DFT results

r2SCAN meta-GGA gives rock-salt AlN a volumetric heat capacity at 298 K in the harmonic approximation (r2SCAN) of 3.17 MJ/(m³·K).
derived from harmonic phonons (r2SCAN, with PBEsol's Born charges) predicts that Gd2NF3 [P-4m2, No. 115] has a volumetric heat capacity at 298 K in the harmonic approximation (r2SCAN) of 2.47 MJ/(m³·K).
derived from harmonic phonons (r2SCAN, with PBE+U's Born charges) predicts that cubic NiO has a volumetric heat capacity at 298 K in the harmonic approximation (r2SCAN) of 3.74 MJ/(m³·K).
derived from harmonic phonons (r2SCAN, with PBE+U's Born charges) predicts that Li2MnO2 [P-3m1, No. 164] has a volumetric heat capacity at 298 K in the harmonic approximation (r2SCAN) of 3.44 MJ/(m³·K).
derived from harmonic phonons (r2SCAN, with PBEsol+U's Born charges) gives alpha-FeO(OH) a volumetric heat capacity at 298 K in the harmonic approximation (r2SCAN) of 3.03 MJ/(m³·K).
derived from harmonic phonons (r2SCAN, with PBEsol's Born charges) gives CuGaF6 [R-3] a volumetric heat capacity at 298 K in the harmonic approximation (r2SCAN) of 3.03 MJ/(m³·K).
r2SCAN meta-GGA predicts that Li8Ca3MgF16 [P4mm] has a volumetric heat capacity at 298 K in the harmonic approximation (r2SCAN) of 3.34 MJ/(m³·K).